We ran ωB97M-V/SMD//B3LYP-D4 on HF-assisted peracetic acid oxidation of the Si–H bond in Si(SiH3)2F-H in water (Si cluster model) (3 more explicit waters, c(etchant) = 1 mol/L, etchant preassembled, oxidation in multiple steps) (remark: this method missed its lab check; in ωB97M-V/SMD it lies below a neighboring minimum, so is no barrier from that side) and found that its Gibbs free energy difference ΔG at 25 °C of transition state 1 (Si-O formation accompanied by H transfer) with respect to the sum of the isolated reactants is 32.9 kJ mol⁻¹. We ran ωB97M-V/SMD//B3LYP-D4 on the breaking of the Sn-O bond in a cluster model of SnO2, Sn(OH)F2-OSn(OH)3, by HF with H3O⁺ participation in the aqueous phase (extra explicit H2O: 3, etchant: 1 mol/L, preassociated, pathway: metal binds incoming ligand first) (remark: this method missed its lab check; the vibrations don't confirm a saddle; includes the metal's uptake of water; the metal may hold too few waters; forms with a further bridge, which can be much lower, were left out) and found that its Gibbs free energy difference ΔG at 25 °C of transition state 1 (Sn-F formation accompanied by H transfer) with respect to the sum of the isolated reactants is -112.0 kJ mol⁻¹. We ran ωB97M-V/SMD//B3LYP-D4 on the reaction GeH3-H + OH⁻ in water with N(CH3)4⁺, breaking the Ge-H bond (3 extra explicit H2O, [preassociated etchant] = 1 M, associative mechanism) (remark: this method missed its lab check; the vibrations don't confirm a saddle) and found that its G_rel of the 1st TS (forming Ge–O bond, 25 °C, zero at separated reactants) is 100.4 kJ mol⁻¹. We ran PBE0-D3(BJ)/SMD//B3LYP-D4 on the cleavage by HF with H3PO4 of the Si–O bond of Si(NH2)2(OH)–OSiH3, a silicon oxynitride cluster, in aqueous medium (3 extra explicit H2O, [preassociated etchant] = 1 M, associative mechanism) (remark: this method missed its lab check; no saddle was found, so a constrained structure stands in for it) and found that its G_rel of the 1st TS (forming Si–F bond, 25 °C, zero at separated reactants) is -0.7 kJ mol⁻¹.